| Compound | Space group | Case | Theory | Remark | Result | lab value |
|---|---|---|---|---|---|---|
| ordered Sn0.5Si0.25Ge0.25C | P-4m2 | - | HSE06 | - | calculated widest gap near the Fermi level 1.984 eV; calculated gap between filled and empty levels 1.984 eV | - |
| InAl2P2As | Imm2 | - | SCAN | doubtful | mean electron effective mass 0.34 m_e | - |
| ordered Ta0.25Nb0.75S2 | Cmmm | (100) slab, 4.2 Å thin film | r2SCAN | doubtful | density of states within about 0.2 eV of the Fermi level 0.757 states/eV per atom | - |
| GeBiSbTe4 | R3m | two-dimensional crystal, 1L | vdW-DF | doubtful | electron affinity 4.63 eV | - |
| ordered AlAs0.25Sb0.75 | Cm | V_As[0] defect, supercell size: 32 atoms | revTPSS | doubtful: the moment doesn't fit the electron count, so bands are partly filled on this k-mesh | net spin moment of the cell 0.831 μB; largest spin moment on one atom 0.057 μB | - |
| C | Fd-3m | Al_C defect, 1/54 substitution | BLYP | doubtful: it includes the strain energy of another functional's geometry | substitution energy 6.67 eV | - |
| rock-salt MgO | - | (001) slab, 4.2 Å thin film | HSE06@PBE | - | calculated smallest direct gap 4.976 eV | bulk MgO (Fm-3m): band gap = 7.77 eV |
| TiIn | P-6m2 | - | PET-OMat-S (machine-learned potential) | - | volume 20.2 Å³/atom | - |
| ordered InSe0.5S0.5 | P-6m2 | - | PBEsol+D3(BJ) | doubtful: it includes the strain energy of another functional's geometry | formation energy -0.49 eV/atom | - |
| ordered W0.5Mo0.5STe | P-6m2 | Cl_S defect, 1/8 substitution | rev-vdW-DF2 | doubtful | net spin moment of the cell 0.115 μB; largest spin moment on one atom 0.038 μB | - |
| AlGa5P2As4 | P1 | - | GFN1-xTB (tight binding) | - | shear modulus (Hill average) 29.94 GPa; Young's modulus (Hill average) 76.32 GPa; highest zone-centre vibration of the computed cell 377.5 cm⁻¹; energy of mixing from Ga3PAs2 and Al3PAs2 in the Imm2 structure -18.93 meV/atom; Poisson's ratio (Hill average) 0.274; Vickers hardness (empirical estimate) 4.521 GPa | - |
| ZnSe | - | (10-10)-oriented slab, thickness ≈ 10 Å | PBE | - | ionization energy 5.69 eV | - |
| AlBN2 | R3m | Al_B[0] defect, 28-atom host supercell, chemical potentials taken from the elemental phases | r2SCAN | - | formation energy -1.57 eV | - |
| Mn2AuAl | Pmmm | (110) slab, 9.0 Å thin film | WC | - | net magnetic moment 1.66 μB/atom | - |
| ordered Zr0.75Ti1.25N | Amm2 | V_N[0] defect (next to 4 Ti and 2 Zr), supercell size: 24 atoms | PBE | - | density of states within about 0.4 eV of the Fermi level 0.633 states/eV per atom | - |
| MgPbO3 | R3c | (11-20) slab, 8.1 Å thin film | LDA | - | electron affinity 6.48 eV | - |
| Na6ZnS4 | P63mc | - | r2SCAN | - | density 2.363 g/cm³; mean distance to the nearest neighbour 2.577 Å; lattice constant a 8.866 Å; lattice constant c 6.846 Å; mean distance from S to its nearest neighbour 2.357 Å | - |
| GeYSbTe4 | - | V_Sb[0] defect in a sheet, supercell size: 28 atoms | rVV10 | doubtful | work function 5.31 eV | - |
| Hf2Ta3C5 | R-3m | - | r2SCAN | - | lattice constant a 3.199 Å; lattice constant c 39.27 Å | - |
| FeTi2S4 | C2/m | (001) slab, 15.2 Å thin film | PBEsol | - | surface energy 1.71 J/m2 | - |
| ordered Hf0.5Ti0.5O2 | P2/c | Bi_Ti defect, 16.7% Bi-doped | PBEsol | - | lattice constant a 5.525 Å; lattice constant b 5.514 Å; lattice constant c 5.850 Å; mean distance from the doped site to its 6 nearest neighbours 2.180 Å; change in volume per atom 3.755 % | - |
| Ge5Si2C | P3m1 | (11-20) surface, 9.4 Å film | PBE | doubtful: it includes the strain energy of another functional's geometry | surface energy 0.74 J/m2 | - |
| IrAl5Cu | P-6m2 | - | PBE | - | density of states within about 0.4 eV of the Fermi level 0.405 states/eV per atom | - |
| ordered Ge0.8Si0.2 | Cm | - | PBE | - | lattice constant a 6.983 Å; lattice constant b 4.032 Å; lattice constant c 16.62 Å | - |
| Ta2Mo2CN3 | P3m1 | V_N[0] defect (site 1 of 3), 32-atom host supercell, chemical potentials taken from the elemental phases | PBEsol | - | formation energy 2.78 eV | - |
| NbMoAlC | P-6m2 | C_i[0] defect, 32-atom host supercell, chemical potentials taken from the elemental phases | PET-OMat-S (machine-learned potential) | - | formation energy 1.04 eV | - |
| GaN | P63mc | biaxially strained by +4.5% in the (0001) plane | PBE | - | lattice constant a 3.364 Å; lattice constant c 5.143 Å | unstrained GaN (P63mc): a = 3.19, c = 5.189 Å |
| ordered Al0.75In0.25P0.25As0.75 | Amm2 | V_As[0] defect (next to 3 Al and 1 In), 32-atom host supercell, chemical potentials taken from the elemental phases | LDA | doubtful: it includes the strain energy of another functional's geometry | formation energy 3.60 eV | - |
| PbSe | - | (001) film, about 9 Å thick, with Mg for the outermost Pb | HSE06 | - | calculated band gap 0.91 eV | - |
| Pb | - | (0001) film, about 12 Å thick, with In for the outermost Pb | PBE | - | work function 4.09 eV | - |
| marcasite-type FeSe2 | Pnnm | (010) surface, 17.4 Å film | PBE | doubtful | surface energy 0.94 J/m2 | - |
| Y2ScGaAlN5 | Cm | - | PBEsol | - | hole mass (harmonic mean over directions) 0.490 m_e; energy of mixing from Y3GaAlN5 and Sc3GaAlN5 in the Cm structure 22.44 meV/atom | - |